DFT results

Task: estimate the r2SCAN+rVV10 result for Ti(OMe)4 adsorbed on bare Cu(111) (coverage 1.14 per nm², intact).
Answer: Bader charge on the adsorbate (net, positive for electron loss) -0.11 e and Δφ upon adsorption -1.28 eV

Task: estimate the optB88-vdW//rev-vdW-DF2 result for C$_{6}$H$_{6}$/Rh(211) (remark: the same calculation in rev-vdW-DF2 missed its lab check on binding energies).
Answer: ΔG$_{ads}$ (harmonic approximation, 200 °C, 10 Pa) -1.13 eV, ΔG$_{ads}$ (harmonic approximation, 300 °C, 10 Pa) -0.86 eV and ΔG$_{ads}$ (harmonic approximation, 400 °C, 10 Pa) -0.60 eV

Q: What does r2SCAN meta-GGA give for a Si dangling bond (backed by two Si and one O) near the interface of Al2O3 on Si(001) (0.6 Å into the Si from interface 1, the upper (001) face of Si against Al2O3, total charge 0, reaction: Si-H → bare Si + H in a nearby bond) (remark: one path at one site in one model; more than one step, with one saddle converged; the same calculation in HSE06 missed its lab check)?
A: The forward energy barrier is 2.85 eV and the E$_{a}$,rev is 0.80 eV.

Task: estimate the r2SCAN meta-GGA result for the Mo/Mo via interface, bcc (110) on both sides, with 35.6 O atoms/nm² at the interface (written bottom/top, parallel close-packed rows) (remark: this method missed its lab check; an idealized interface; the parted faces rebuild; a lower structure may exist).
Answer: W$_{sep}$ at the weakest cut 0.89 J/m²

Q: What does HSE06 hybrid DFT give for $\mathrm{C_{Si}}$-$\mathrm{V_{Si}}$ in diamond cubic Si (Fd$\bar{3}$m) (charge -1, spin 1/2, about Cs symmetry, nucleus: Si with 4 Si at 2.35 to 2.36 Å, 3.81 Å from the atom with the most spin, mean of 2 alike)?
A: The atomic spin population (Voronoi partitioning) is 0.037 electrons, the PAW-sphere s spin population of the atom is 0.004 electrons, the local p-channel spin population (PAW-sphere projection) is 0.013 electrons and the d contribution to the site's PAW-sphere spin magnetisation is 0.001 electrons.

Q: What does PBE0-D3(BJ)//ωB97X-D3(BJ) give for the gas-phase DEA reaction SnCl$_{2}$(OH)$_{2}$ + e⁻ → SnCl(OH)$_{2}$⁻ + Cl (remark: not checked against measurements)?
A: The thermochemical threshold at 0 K is 0.27 eV.

Q: What does transition-state theory on HSE06-D3(BJ)//r2SCAN+rVV10 give for tricarbonyl(trimethylenemethane)ruthenium adsorbed on a full inhibitor layer of butanoic acid (bound by nPrCOOH + OH* → C4H7O2* + H2O; 3.4 per nm²) on a-SiO$_{2}$ (4.1 OH/nm²) (1.45 nm² slab cell, gas phase at 10 Pa) (remark: not checked against measurements; one patch of a glass that a learned potential made; the slab has a lower form; with estimated vibrations)?
A: The log10 θ$_{eq}$ of the intact molecule at 250 °C, neglecting reactions is -7.9.

Q: What does HSE06 + transition-state theory with a kT/h prefactor give for oxygen vacancy (V_O) close to the interface between amorphous ZrO$_{2}$ and amorphous Al$_{2}$O$_{3}$ (5.4 Å into the amorphous ZrO2 from interface 1, total charge +1, reaction: H in the O vacancy → the vacancy + H on a nearby anion) (remark: one path at one site in one model; not checked against measurements)?
A: The log10 of the forward rate constant (s⁻¹) from the ZPE-corrected barrier at 125 °C is -13.2 and the log10 of the forward rate constant (s⁻¹) from the ZPE-corrected barrier at 400 °C is -2.3.